Simulation summary

1. CaSrTi2O6 (Pmm2), on the lattice of CaSrHf2O6: GGA-PBE (remark: doubtful) electron band mass 0.86 m_e
2. ScPb<sub>2</sub>NbO<sub>6</sub> (Amm2): MS2 (remark: doubtful) electron band mass 0.35 m_e
3. Tl2SrPbI6 (C2/m), -4.5% biaxial strain in the (001) plane: GGA-PBEsol electron band mass 0.30 m_e
4. 27R-silicon carbide, +3% biaxial strain in the (0001) plane: LAK electron band mass 0.40 m_e; vs experimental value: unstrained SiC (α, wurtzite, P63mc): electron mass = 0.6 m_e